Sn3MgAs2Br2 (P-3m1) was studied in r²SCAN+rVV10, where its volume per atom equals 26.1 Å³ per atom.
Within r²SCAN+U, mercury scandium chromium fluoride (HgSc5Cr5F30) (P1) is found to have a volume per atom of 14.7 Å³ per atom.